Computed values

[DFT-r2SCAN] asymmetric 43.2° grain boundary (5 -8 4)/(-10 -2 1) (Σ35) in fcc Al: excess volume per unit area = 0.46 angstrom